Crystal; Symmetry; Case; Method; Remark; Result; experimental value
(001) MnP-type PdGe surface; Pnma, #62; thickness t = 6.3 Å; GGA-PBE; -; work function 4.3 eV; -
(11-20) C1 Ge2 Si1 surface; P3m1, #156; thickness t = 8.7 Å; GGA-PBE; doubtful: it includes the strain energy of another functional's geometry; surface energy 0.2 J/m²; -
As2 Nb3 P2 Ta1; Pmm2, #25; Si_As (next to 4 Nb and 2 Ta), 25% Si-doped; GGA-PBEsol; -; "lattice constant a 3.355 Å; lattice constant b 3.394 Å; lattice constant c 11.42 Å; mean distance from the doped site to its 6 nearest neighbours 2.572 Å; change in volume per atom -0.425 %"; -
SnSi3; P2/m; (100) surface, 22.8 Å film, hydrogen-capped; HSE06@PBE; -; calculated band gap 0.9 eV; -
Ag2 Al1 Ga1 Te4; I-4, #82; Si_Al, sublattice concentration 1/4; GGA-PBE; -; "calculated widest gap near the Fermi level 0.331 eV; calculated gap between filled and empty levels 0.000 eV"; -
C2 Si1 W1; P6₃mc, #186; B_C (4-fold site), sublattice concentration 1/16; PET-OMat-S (machine-learned potential); -; substitution energy 0.6 eV; -
(100) rutile TiO₂ surface; -; thickness t = 7.0 Å; SevenNet-l3i5 (machine-learned potential); -; surface energy 0.7 J/m²; TiO2 (rutile, P42/mnm): mean surface energy = 2.2 J/m² (surface enthalpy)
(110) Ge1 O4 Si1 surface; C222₁, #20; thickness t = 5.0 Å; DFT-LDA; doubtful: it includes the strain energy of another functional's geometry; surface energy 0.7 J/m²; -
Hg2 O4 Si1; Fddd, #70; Sb_Si, sublattice concentration 1/4; PBE+D3(BJ); -; "lattice constant a 6.575 Å; lattice constant b 10.77 Å; lattice constant c 11.72 Å; mean distance from the doped site to its 4 nearest neighbours 1.932 Å; change in volume per atom 2.864 %"; -
(100) Co2 Si2 Ta1 Ti1 surface; Pmn2₁, #31; thickness t = 7.3 Å; GGA-PBE; doubtful: it includes the strain energy of another functional's geometry; surface energy 2.8 J/m²; -
N5 Ti3 Zr2; C2/m, #12; Ti_Zr⁰, 30-atom supercell, elemental reference states; r2SCAN+rVV10; doubtful: it includes the strain energy of another functional's geometry; formation energy 0.0 eV; -
C1 Si3; P2₁/m, #11; -; GGA-PBEsol; -; formation energy 0.6 eV per atom; -
Cd2 Mg2 S1 Se1 Te2; Pmm2, #25; -; HSE03; doubtful: it includes the strain energy of another functional's geometry; energy of mixing from Cd4SSeTe2 and Mg4SSeTe2 in the Pmm2 structure -0.542 meV/atom; -
MgCdTe2; P-4m2; In substituting for Cd, 12.5% In; GGA-PBEsol; -; "lattice constant a 4.602 Å; lattice constant c 6.463 Å; mean distance from the doped site to its 4 nearest neighbours 2.949 Å; change in volume per atom 1.237 %"; -
Pd1 Si1; P2₁3, #198; Ge_Si, sublattice concentration 1/16; GGA-PBE; -; substitution energy 0.0 eV; -
Ga5AlP6; P3m1; Cd substituting for Al, 1 in 4; GGA-PBE; doubtful: the moment doesn't fit the electron count, so bands are partly filled on this k-mesh; "calculated widest gap near the Fermi level 1.170 eV; calculated gap between filled and empty levels 0.000 eV"; -